Simulation summary

According to HSE06-D3(BJ), the band of the Hf-Cl stretch of Cl bonded to Hf (2 modes per cell) at the reacting site after the step O-HfCl3* + H2O2 → O-HfCl2(OOH)* + HCl (earlier: HfCl4 binds at O-H and loses Cl as HCl) on SiO2(101) (α-cristobalite, 4.9 single silanols/nm²) (slab model with a cell area of 1.6 nm²) (remark: the product may have lower forms) has a mean length of the bonds involved in the stretch of 2.363 Å.
At the r2SCAN+rVV10 level, the band of the antisymmetric Hf-O stretch of O bonded to three Hf (the highest in wavenumber of 3 such; one mode per cell) at the reacting site before the step O-H* + (O)2HfCl2* → (O)3HfCl* + HCl (earlier: HfCl4 binds at O-H and loses Cl as HCl, then the grafted group loses Cl as HCl to another O-H; one surface proton had also moved) on hydroxylated (001)-oriented monoclinic HfO2 surface with 7.6 × 10¹⁴ bridging OH/cm² (slab model with a cell area of 1.1 nm²) shows a mean length of the bonds involved in the stretch of 1.992 Å, a longitudinal interatomic force constant (Cartesian IFC) of the bond of 14.3 eV/Å² and a contribution of the assigned motion to the band of 61 %.
According to r2SCAN+rVV10, the band of the symmetric W-O stretch of O bonded to Mo and two W (mixed with the Mo-O stretch of O bonded to Mo and two W; one mode per cell) at the reacting site after the step MoO2Cl2 → MoO2Cl* + Cl* on bare (110)-oriented W (slab model with a cell area of 1.1 nm²) (remark: the product may have lower forms) has a mean length of the bonds involved in the stretch of 2.073 Å, a longitudinal interatomic force constant (Cartesian IFC) of the bond of 7.1 eV/Å² and a contribution of the assigned motion to the band of 69 %.
At the r2SCAN+rVV10 level, the band of the S-H stretch of SH bonded to Ge (one mode per cell) at the reacting site before the step S-H* + HfCl4 → S-HfCl3* + HCl on Ge(100)-(2×1):H,SH (one of each per dimer, SH at the same end of every dimer in a row) (slab model with a cell area of 1.3 nm²) shows a mean length of the bonds involved in the stretch of 1.345 Å and a longitudinal interatomic force constant (Cartesian IFC) of the bond of 25.1 eV/Å².
According to r2SCAN+rVV10, the band of the Ir-H stretch of IrH bonded to 9 Ir and Si (one mode per cell) at the reacting site after the step SiH3* → SiH2* + H* (earlier: SiH4 dissociates at its bond to H) on bare (111)-oriented Ir (slab model with a cell area of 1.0 nm²) (remark: one H had left the Si atom beforehand, which the equation doesn't show; the product may have lower forms) has a mean length of the bonds involved in the stretch of 1.603 Å and a longitudinal interatomic force constant (Cartesian IFC) of the bond of 14.9 eV/Å².
At the r2SCAN+rVV10 level, the band of the Zn-O stretch of OH bonded to Zn (4 modes per cell) on ZnO(10-10) (wurtzite, hydroxylated, terminal OH 3.0/nm², bridging OH 3.0/nm², H2O 3.0/nm²) (slab model with a cell area of 1.3 nm²) shows a mean length of the bonds involved in the stretch of 1.931 Å and a longitudinal interatomic force constant (Cartesian IFC) of the bond of 8.4 eV/Å².
According to r2SCAN+rVV10, the band of the Si-H stretch of SiH bonded to two Si and Sn (one mode per cell) at the reacting site before the step H* + H* → H2(g) (at neighbouring atoms of two dimers in one row (Si-H and Sn-H)) on H:Si(001)-2×1 (slab model with a cell area of 2.4 nm²) has a mean length of the bonds involved in the stretch of 1.492 Å and a longitudinal interatomic force constant (Cartesian IFC) of the bond of 16.2 eV/Å².
At the rev-vdW-DF2 level, the band of the symmetric N-H stretch of weakly hydrogen-bonded NH2 bonded to Si (6 modes per cell) at the reacting site before the step N-H* + HfBr4 → N-HfBr3* + HBr on NH2/NH-terminated β-Si3N4(0001) (6.0 NH2 nm⁻², 6.0 NH nm⁻²) (slab model with a cell area of 1.5 nm²) shows a mean length of the bonds involved in the stretch of 1.021 Å.
At the r2SCAN+rVV10 level, the band of the O-H stretch of weakly hydrogen-bonded OH bonded to two Al (one mode per cell) at the reacting site after the step O-MoCl4* + H2O → O-MoCl3(OH)* + HCl (earlier: MoCl5 binds at O-H and loses Cl as HCl) on hydroxylated α-Al2O3(0001), with 15.3 bridging OH per nm² (1.4 nm² cell) (remark: the product may have lower forms) shows a mean length of the bonds involved in the stretch of 0.960 Å, a longitudinal interatomic force constant (Cartesian IFC) of the bond of 49.5 eV/Å² and a dHB(H···Cl) of 2.60 Å.
At the DFT-PBEsol level, the band of the antisymmetric C-H stretch of CH2 bonded to C and Ru (2 modes per cell) at the reacting site after the step Ru(dmbd)(CO)3 → Ru(dmbd)(CO)2* + CO* (dmbd = 2,3-dimethylbutadiene) on bare (110)-oriented Mo (slab model with a cell area of 1.1 nm²) (remark: the product may have lower forms) shows a mean length of the bonds involved in the stretch of 1.096 Å.
According to HSE06-D3(BJ), the band of the C-H stretch of CH3 bonded to N (the 3rd highest in wavenumber of 6 such; one mode per cell) at the reacting site after the step Hf(NMe2)4 → Hf(NMe2)3* + NMe2* on bare AlN(10-10) (0.9 nm² cell) (remark: the product may have lower forms) has a mean length of the bonds involved in the stretch of 1.091 Å.
According to rev-vdW-DF2, the band of the Ga-O stretch of O bonded to Ga and W (one mode per cell) at the reacting site before the step O-H* + O-WF5* → (O)2WF4* + HF (earlier: WF6 binds at O-H and loses F as HF) on a-InGaZnO4 with 6.9 surface OH sites per nm² (slab model with a cell area of 1.2 nm²) (remark: one small patch, and a learned potential made the glass) has a mean length of the bonds involved in the stretch of 1.916 Å.
At the r2SCAN+rVV10 level, the band of the C-H stretch of CH bonded to two C and Ru (5 modes per cell) at the reacting site after the step RuCp2 → Ru(C5H5)* + C5H5* on bare (111)-oriented Al (slab model with a cell area of 1.1 nm²) (remark: the product may have lower forms) shows a mean length of the bonds involved in the stretch of 1.081 Å and a longitudinal interatomic force constant (Cartesian IFC) of the bond of 33.8 eV/Å².
At the r2SCAN+rVV10 level, the band of the O-H stretch of OH bonded to three Y (one mode per cell) at the reacting site after the step O-H* + MoO2Cl2 → O-MoO2Cl* + HCl on bixbyite Y2O3(111) hydroxylated to 3.1 bridging OH groups per nm² (slab model with a cell area of 1.9 nm²) (remark: the product may have lower forms) shows a mean length of the bonds involved in the stretch of 0.961 Å and a longitudinal interatomic force constant (Cartesian IFC) of the bond of 50.2 eV/Å².
According to rev-vdW-DF2, the band of the Si-S stretch of SH bonded to Si and Zn (one mode per cell) at the reacting site after the step S-H* + SiMe3(NMe2) → S-SiMe3* + HNMe2 on zinc-blende ZnS(110) with 1 ML of H2S (one per surface Zn), one-third dissociated into SH and H (slab model with a cell area of 1.2 nm²) (remark: the product may have lower forms) has a mean length of the bonds involved in the stretch of 2.228 Å.
At the rev-vdW-DF2 level, the band of the Si-C stretch of CH3 bonded to Si (the lower in wavenumber of 2 such; one mode per cell) at the reacting site after the step SiMe3* → SiMe2* + Me* (earlier: SiMe3(NMe2) dissociates at its bond to NMe2) on bare (0001)-oriented Ru (slab model with a cell area of 1.0 nm²) (remark: the product may have lower forms) shows a mean length of the bonds involved in the stretch of 1.934 Å.
At the DFT-PBEsol level, the band of the antisymmetric Mo-O stretch of O bonded to Mo (one mode per cell) at the reacting site after the step O-H* + MoO2Cl2 → O-MoO2Cl* + HCl on Si0.5Ge0.5(100) with OH bonded to each dimer's Si and H bonded to its Ge, alternating from side to side along the dimer row (slab model with a cell area of 1.2 nm²) (remark: one random arrangement of the alloy; the product may have lower forms) shows a mean length of the bonds involved in the stretch of 1.703 Å.
According to DFT-PBEsol, the band of the antisymmetric Zr-O stretch of O bonded to Hf and three Zr (mixed with the Zr-O stretch of O bonded to Hf and two Zr; one mode per cell) at the reacting site after the step HfCl3* → HfCl2* + Cl* (earlier: HfCl4 dissociates at its bond to Cl) on bare monoclinic ZrO2(-111) (1.3 nm² cell) (remark: the product may have lower forms) has a mean length of the bonds involved in the stretch of 2.348 Å.
According to DFT-PBEsol, the band of the antisymmetric C-H stretch of CH3 bonded to Si (the lower in wavenumber of 2 such; 5 modes per cell) at the reacting site after the step SiMe3(NMe2) → SiMe3* + NMe2* on bare h-La2O3(0001) (slab model with a cell area of 1.2 nm²) (remark: the product may have lower forms) has a mean length of the bonds involved in the stretch of 1.107 Å.